crystal & symmetry & system & theory & E_vac − EF [eV] & expt. \\
\hline
KMoO3 & Pm-3m & (110) surface & r2SCAN+rVV10 & 4.37 & - \\
Sr2FeWO6 & P21/c & (10-1) surface & DFT-r2SCAN & 2.60 & - \\
AuHgPd2 & #123 & (111) surface & DFT-r2SCAN & 4.92 & - \\
TbIr2P & Pnma & (211) surface & DFT-r2SCAN & 4.11 & - \\
IrNi & #62 & (114) surface & DFT-r2SCAN & 5.20 & - \\
GaIr2 & #10 & (110) surface & DFT-r2SCAN & 5.05 & - \\
HgIn2P4Tl & #121 & (105) surface & r2SCAN+rVV10 & 4.67 & - \\
Sn2Ti & #180 & (10-10) surface & DFT-r2SCAN & 3.99 & - \\
Y5GaS4 & I4/m & (310) surface & DFT-r2SCAN & 2.84 & - \\
ScFe3Si2 & P6/mmm & (30-31) surface & DFT-r2SCAN & 3.99 & - \\
Al2GaZr & #123 & (112) surface & DFT-PBEsol & 4.24 & - \\
La3Fe2Sb6 & P21/m & (101) surface & DFT-r2SCAN & 4.26 & - \\
GaIrRuZr & #47 & (111) surface & DFT-r2SCAN & 4.53 & - \\
O6Ru3Sr & #12 & (10-1) surface & DFT-r2SCAN & 4.05 & - \\
Ti2CoAl2Si & Cmcm & (101) surface & DFT-r2SCAN & 4.37 & - \\
Cu6Si & R-3m & (11-20) surface & DFT-r2SCAN & 4.95 & - \\
Ca2NiSi3 & #70 & (113) surface, no spin & DFT-r2SCAN & 3.35 & - \\
N2NbY & #194 & (10-10) surface & DFT-r2SCAN & 2.86 & - \\
Lu4Pd3 & #139 & (001) surface & DFT-r2SCAN & 3.46 & - \\
GaIn5Rh3Te & #42 & (010) surface & DFT-r2SCAN & 4.06 & - \\
AsPtRu & #225 & (311) surface & r2SCAN+rVV10 & 4.91 & - \\
HgIr2Se4 & #11 & (001) surface & DFT-r2SCAN & 5.13 & - \\
Pt & #225 & (111) surface & DFT-r2SCAN & 5.75 & work function 5.9 eV ((111) face, clean surface) \\
C2OZr4 & #12 & (100) surface & DFT-r2SCAN & 4.42 & - \\